CCSD(T)//ωB97X-D3(BJ) predicts that the gas-phase dissociative ionization e⁻ + 1,3-C4F6 → CF2CFCFCF⁺ (rearranged) + F + 2 e⁻ (parent molecule: hexafluoro-1,3-butadiene) has a 0 K thermochemical threshold energy of 12.61 eV.
ωB97M-V//ωB97X-D3(BJ) predicts that the EI fragmentation Ge(OH)2 + e⁻ → [OH]⁺ + Ge(OH) + 2e⁻ (gas phase) (remark: not checked against measurements) has a 0 K thermochemical threshold energy of 17.49 eV.
r2SCAN-D4//ωB97X-D3(BJ) predicts that the gas-phase dissociative ionization e⁻ + NbBr4 → NbBr3⁺ + Br + 2 e⁻ (remark: not checked against measurements) has a 0 K thermochemical threshold energy of 11.25 eV.
B2GP-PLYP-D3(BJ)//ωB97X-D3(BJ) gives the gas-phase dissociative electron attachment e⁻ + CF3CF2CHF2 → n-C3F7 + H⁻ (parent molecule: 1,1,1,2,2,3,3-heptafluoropropane) (remark: not checked against measurements) a 0 K thermochemical threshold energy of 3.74 eV.